Calculated properties

Crystal; System; Method; Result
hafnium-doped wurtzite Zn0.67Mg0.33O (2.08% of the cation sites) with 2.08% compensating cation vacancies; fully relaxed, single Zn30Mg16HfO48 SQS; r2SCAN+rVV10; "mean Bader charge of Zn 1.28 e; mean Bader charge of Mg 1.74 e; mean Bader charge of Hf 2.61 e; mean Bader charge of O -1.43 e"
wurtzite ZnO with Mg on 16.7% of the cation sites; (0001) film at -2% biaxial strain, one quasi-random Zn40Mg8O48 cell; r2SCAN+rVV10; "mean Bader charge of Zn 1.28 e; mean Bader charge of Mg 1.73 e; mean Bader charge of O -1.36 e"
aluminum-doped wurtzite Zn0.67Mg0.33O (8.33% of the cation sites) with 4.17% compensating cation vacancies; fully relaxed, single Zn26Mg16Al4O48 SQS; r2SCAN+rVV10; "mean Bader charge of Zn 1.28 e; mean Bader charge of Mg 1.74 e; mean Bader charge of Al 2.57 e; mean Bader charge of O -1.48 e"
wurtzite ZnO alloyed with Be at 25% of the cation sites; (0001) film, in-plane biaxial strain +1%, a single quasi-random Zn36Be12O48 configuration; r2SCAN+rVV10; "mean Bader charge of Zn 1.29 e; mean Bader charge of Be 1.76 e; mean Bader charge of O -1.41 e"
wurtzite ZnO alloyed with Cd at 25% of the cation sites; (0001) film, in-plane biaxial strain +3%, a single quasi-random Zn36Cd12O48 configuration; r2SCAN+rVV10; "mean Bader charge of Zn 1.29 e; mean Bader charge of Cd 1.22 e; mean Bader charge of O -1.27 e"
(Li, In)-codoped w-ZnO with Li on 16.7% and In on 16.7% of cation sites; fully relaxed, single Zn32Li8In8O48 SQS; r2SCAN+rVV10; "mean Bader charge of Zn 1.28 e; mean Bader charge of Li 0.89 e; mean Bader charge of In 1.84 e; mean Bader charge of O -1.31 e"
wurtzite-structure ZnO with an overall cation-site Mg fraction of 25% and the dopants placed only in every other basal plane; no external stress, supercell composition Zn36Mg12O48; r2SCAN+rVV10; "mean Bader charge of Zn 1.28 e; mean Bader charge of Mg 1.74 e; mean Bader charge of O -1.39 e"
Sn-doped zinc-blende Zn0.67Mg0.33O (2.08% of cation sites) with 2.08% compensating cation vacancies; fully relaxed, single Zn30Mg16SnO48 SQS; r2SCAN+rVV10; "mean Bader charge of Zn 1.27 e; mean Bader charge of Mg 1.73 e; mean Bader charge of Sn 2.36 e; mean Bader charge of O -1.42 e"
cubic zinc-blende ZnO with 25% of the cations substituted by Be; fully relaxed, single Zn36Be12O48 SQS; r2SCAN+rVV10; "mean Bader charge of Zn 1.28 e; mean Bader charge of Be 1.76 e; mean Bader charge of O -1.40 e"
ZnO (wurtzite); (0001) film, biaxial in-plane strain of 0%; r2SCAN+rVV10; "mean Bader charge of Zn 1.29 e; mean Bader charge of O -1.29 e"
layered hexagonal (held flat) ZnO with Mg on 50% of the cation sites; clamped to the wurtzite phase's (0001) plane at +1% biaxial strain, one quasi-random Zn24Mg24O48 cell; r2SCAN+rVV10; "mean Bader charge of Zn 1.29 e; mean Bader charge of Mg 1.74 e; mean Bader charge of O -1.51 e"
a random zinc-blende Zn0.75Cd0.25Se alloy; -; r2SCAN; "mean Bader charge of Zn 0.84 e; mean Bader charge of Cd 0.81 e; mean Bader charge of Se -0.83 e"
vacancy-compensated Li-doped wurtzite Zn0.67Mg0.33O (Li on 8.33% of cation sites, vacancies on 4.17% of O sites); fully relaxed, single Zn28Mg16Li4O46 SQS; r2SCAN+rVV10; "mean Bader charge of Zn 1.27 e; mean Bader charge of Mg 1.73 e; mean Bader charge of Li 0.89 e; mean Bader charge of O -1.45 e"
layered hexagonal (held flat) ZnO with Mg on 25% of the cation sites; stress-free, one quasi-random Zn36Mg12O48 cell; r2SCAN+rVV10; "mean Bader charge of Zn 1.30 e; mean Bader charge of Mg 1.74 e; mean Bader charge of O -1.41 e"
indium-doped wurtzite ZnO (4.17% of the cation sites) with 2.08% compensating cation vacancies; fully relaxed, single Zn45In2O48 SQS; r2SCAN+rVV10; "mean Bader charge of Zn 1.29 e; mean Bader charge of In 1.86 e; mean Bader charge of O -1.29 e"
Pca2₁ Hf0.5Zr0.5O2 with 9.38% Zn on cation sites, compensated by vacancies on 4.69% of O sites; fully relaxed, single Zr15Hf14Zn3O61 SQS; r2SCAN+rVV10; "mean Bader charge of Zn 1.37 e; mean Bader charge of Hf 2.71 e; mean Bader charge of Zr 2.69 e; mean Bader charge of O -1.35 e"